rs-Al₀.₆₇Sc₀.₃₃N doped with 4.17 cation% Si and 4.17 anion% C, stress-free, one quasi-random Al30Sc16Si2C2N46 cell by r2SCAN+rVV10 → effective coordination number of N 5.7, average bond distance of N to its bonded neighbors 2.092 Å, effective coordination number of C 5.6, average bond distance of C to its bonded neighbors 2.068 Å
zinc and tin co-doped zinc blende GaN, 12.5 at.% Zn and 12.5 at.% Sn on the cation sublattice, stress-free, one quasi-random Ga36Zn6Sn6N48 cell by r2SCAN+rVV10 → effective coordination number of N 3.9, average bond distance of N to its bonded neighbors 1.969 Å
rock-salt GaN co-doped with 16.7 at.% Li and 16.7 at.% Nb (cation basis), stress-free, one quasi-random Ga32Li8Nb8N48 cell by r2SCAN+rVV10 → effective coordination number of N 5.5, average bond distance of N to its bonded neighbors 2.108 Å
zinc and germanium co-doped zinc blende AlN, 4.17 at.% Zn and 4.17 at.% Ge on the cation sublattice, stress-free, one quasi-random Al44Zn2Ge2N48 cell by r2SCAN+rVV10 → effective coordination number of N 4.0, average bond distance of N to its bonded neighbors 1.892 Å
layered hexagonal GaN alloyed with Ca and Ti (16.7% and 16.7% of the cation sublattice, respectively), flat layers imposed, clamped to the wurtzite phase's (0001) plane at +2% biaxial strain, one quasi-random Ga32Ca8Ti8N48 cell by r2SCAN+rVV10 → effective coordination number of N 3.3, average bond distance of N to its bonded neighbors 1.945 Å
layered hexagonal AlN alloyed with B and Gd (4.17% and 4.17% of the cation sublattice, respectively), flat layers imposed, stress-free, one quasi-random Al44B2Gd2N48 cell by r2SCAN+rVV10 → effective coordination number of N 4.0, average bond distance of N to its bonded neighbors 1.905 Å
lithium and titanium co-doped zinc blende GaN, 2.08 at.% Li and 4.17 at.% Ti on the cation sublattice, stress-free, one quasi-random Ga45Ti2LiN48 cell by r2SCAN+rVV10 → effective coordination number of N 4.0, average bond distance of N to its bonded neighbors 1.945 Å
rock-salt AlN co-doped with 12.5 at.% Zn and 12.5 at.% Sn (cation basis), stress-free, one quasi-random Al36Zn6Sn6N48 cell by r2SCAN+rVV10 → effective coordination number of N 5.8, average bond distance of N to its bonded neighbors 2.066 Å
rs-Al₀.₆₇Sc₀.₃₃N doped with 2.08 cation% Zn and 2.08 anion% O, stress-free, one quasi-random Al31Sc16ZnN47O cell by r2SCAN+rVV10 → effective coordination number of N 5.8, average bond distance of N to its bonded neighbors 2.095 Å, effective coordination number of O 4.3, average bond distance of O to its bonded neighbors 2.042 Å
layered hexagonal (held flat) AlN with Ca on 16.7% of the cation sites and Zr on 16.7% of the cation sites, clamped to the wurtzite phase's (0001) plane at +2% biaxial strain, one quasi-random Al32Ca8Zr8N48 cell by r2SCAN+rVV10 → effective coordination number of N 3.5, average bond distance of N to its bonded neighbors 1.953 Å
rock-salt AlN co-doped with 4.17 at.% Be and 4.17 at.% Sn (cation basis), stress-free, one quasi-random Al44Be2Sn2N48 cell by r2SCAN+rVV10 → effective coordination number of N 5.8, average bond distance of N to its bonded neighbors 2.017 Å
layered hexagonal GaN alloyed with Mg and Hf (16.7% and 16.7% of the cation sublattice, respectively), flat layers imposed, clamped to the wurtzite phase's (0001) plane at 0% biaxial strain, one quasi-random Ga32Mg8Hf8N48 cell by r2SCAN+rVV10 → effective coordination number of N 3.3, average bond distance of N to its bonded neighbors 1.911 Å
rock salt GaN with Ca on 25% of the cation sites and Ge on 25% of the cation sites, stress-free, one quasi-random Ga24Ca12Ge12N48 cell by r2SCAN+rVV10 → effective coordination number of N 3.8, average bond distance of N to its bonded neighbors 2.039 Å